Calculated properties

formula & system & functional & remark & quadrupole coupling C_Q of ¹⁷O [MHz] \\
\hline
amorphous In-Ga oxide (In:Ga = 1:1) & O atom (bonded to 3 Ga; 2.68 Å from the defect) at an O vacancy (charge 0; the missing O was bonded to 1 In and 2 Ga; nearest metals Ga at 1.4 Å, In at 1.9 Å, Ga at 2.2 Å, In at 3.6 Å and Ga at 3.7 Å) & HSE06 on r2SCAN geometries & such values missed their lab check; a learned potential made the glass; the sign means little, as η is near 1 & -5.22 \\
amorphous indium-zinc oxide (1:5 In:Zn) & O atom (bonded to 3 In and 1 Zn at 1.98 to 2.30 Å), quenched sample no. 4, free of defects & LAK on r2SCAN geometries & such values missed their lab check; a learned potential made the glass & 3.14 \\